NbPt2 (Immm), sheared by +3% between the [100] and [001] axes by PET-OMAD-S (machine-learned potential) (remark: without LO-TO splitting) => highest zone-center phonon frequency 198 cm⁻¹